First-principles data

HSE06 on r²SCAN geometries predicts that an H atom (of a hydroxyl; nearest O at 0.977 and 1.98 Å; its O has Ga at 2.02 Å (which has 5 O), In at 2.14 Å (4 O), In at 2.48 Å (6 O)) at interstitial H (charge -1; as a hydroxyl; nearest metals Ga at 2.5 Å, In at 2.5 Å, In at 2.9 Å, In at 2.9 Å and Ga at 2.9 Å) in amorphous In-Ga-O with In:Ga = 2:1 (remark: such values missed their lab check, which had only other elements; a learned potential made the glass; metals trap two of the electrons, and in HSE06 such forms are almost never as stable as charge +1; includes a lasting rearrangement of the glass) has a quadrupole coupling C_Q of ²H of 0.258 MHz and a field-gradient asymmetry η of 0.04. HSE06 on r²SCAN geometries gives an H atom (of a hydroxyl; nearest O at 0.979 and 1.81 Å; its O has Zn at 1.94 Å (which has 4 O), In at 2.13 Å (3 O)) at interstitial H (charge -1; as a hydroxyl; nearest metals Zn at 2.6 Å, In at 2.7 Å, Ga at 2.8 Å, Zn at 2.8 Å and In at 2.8 Å) in amorphous InGaZnO_x (In/Ga/Zn molar ratio 5/1/6) (remark: such values missed their lab check, which had only other elements; a learned potential made the glass; it may ionize in a larger cell; metals trap two of the electrons, and in HSE06 such forms are almost never as stable as charge +1) a quadrupole coupling C_Q of ²H of 0.249 MHz and a field-gradient asymmetry η of 0.09. HSE06 on r²SCAN geometries predicts that an H atom (neighbours Ga at 1.52 Å (which has 3 O), In at 2.15 Å (5 O); nearest O at 2.23 and 2.49 Å) at an O vacancy with one H 3.5 Å away (charge -1; as H on metal; the missing O was bonded to 1 In, 1 Ga and 1 Zn; the metals nearest to the vacant site are Zn at 1.7 Å, In at 1.9 Å, In at 2.4 Å, Zn at 3.3 Å and In at 3.4 Å) in amorphous InGaZnO_x (In/Ga/Zn molar ratio 2/1/2) (remark: such values missed their lab check, which had only other elements; a learned potential made the glass; it may ionize in a larger cell; metals trap two of the electrons, and in HSE06 such forms are almost never as stable as charge +1) has a quadrupole coupling C_Q of ²H of 0.102 MHz and a field-gradient asymmetry η of 0.13. LAK on r²SCAN geometries gives an H atom (neighbours Zn at 1.63 Å (which has 3 O), Zn at 1.72 Å (3 O); nearest O at 2.74 and 2.86 Å) at an O vacancy holding one H (charge +1; as H on metal; the missing O was bonded to 1 In and 3 Zn; nearest metals Zn at 1.9 Å, Zn at 1.9 Å, In at 2.4 Å, Zn at 2.8 Å and In at 3.0 Å) in amorphous In-Zn-O with In:Zn = 1:2 (remark: such values missed their lab check, which had only other elements; a learned potential made the glass; includes a lasting rearrangement of the glass; the sign means little, as η is near 1) a quadrupole coupling C_Q of ²H of -0.048 MHz and a field-gradient asymmetry η of 0.92. r2SCAN gives an H atom (neighbours Zn at 1.64 Å (which has 3 O), Zn at 1.71 Å (2 O); nearest O at 2.62 and 2.63 Å) at an O vacancy with one H 2.1 Å away (charge -1; as H on metal; the missing O was bonded to 1 In, 1 Ga and 1 Zn; the metals nearest to the vacant site are Zn at 1.5 Å, Ga at 1.6 Å, In at 2.4 Å, Ga at 3.1 Å and Zn at 3.3 Å) in amorphous InGaZnO_x (In/Ga/Zn molar ratio 1/3/2) (remark: such values missed their lab check, which had only other elements; a learned potential made the glass; the structure isn't a minimum in HSE06; metals trap two of the electrons, and in HSE06 such forms are almost never as stable as charge +1) a quadrupole coupling C_Q of ²H of 0.088 MHz and a field-gradient asymmetry η of 0.06. HSE06 on r²SCAN geometries gives an H atom (of a hydroxyl; nearest O at 0.982 and 1.89 Å; its O has Ga at 1.87 Å (which has 4 O), Ga at 2.00 Å (5 O)) at interstitial H (charge -1; as a hydroxyl; nearest metals Ga at 2.3 Å, Ga at 2.4 Å, Ga at 2.6 Å, Ga at 3.0 Å and In at 3.3 Å) in amorphous In-Ga-O with In:Ga = 1:2 (remark: such values missed their lab check, which had only other elements; a learned potential made the glass; metals trap two of the electrons, and in HSE06 such forms are almost never as stable as charge +1) a quadrupole coupling C_Q of ²H of 0.242 MHz and a field-gradient asymmetry η of 0.10. HSE06 on r²SCAN geometries predicts that an H atom (neighbours Zn at 1.58 Å (which has 3 O), In at 2.01 Å (5 O); nearest O at 2.60 and 2.69 Å) at interstitial H (charge -1; as H on metal; nearest metals Zn at 1.6 Å, In at 2.0 Å, Zn at 2.7 Å, Zn at 2.8 Å and Zn at 3.1 Å) in amorphous InGaZnO_x (In/Ga/Zn molar ratio 4/2/3) (remark: such values missed their lab check, which had only other elements; a learned potential made the glass; usually not the lowest form at this charge; includes a lasting rearrangement of the glass) has a quadrupole coupling C_Q of ²H of 0.070 MHz and a field-gradient asymmetry η of 0.34. HSE06 on r²SCAN geometries predicts that an H atom (neighbours In at 1.79 Å (which has 4 O), In at 2.10 Å (5 O); nearest O at 2.51 and 2.58 Å) at an O vacancy holding two H (charge 0; as two H on metals; the missing O was bonded to 4 In; nearest metals In at 2.1 Å, In at 2.2 Å, In at 2.5 Å, In at 2.5 Å and Ga at 3.6 Å) in amorphous InGaZnO_x (In/Ga/Zn molar ratio 3/1/2) (remark: such values missed their lab check, which had only other elements; a learned potential made the glass) has a quadrupole coupling C_Q of ²H of 0.054 MHz and a field-gradient asymmetry η of 0.29.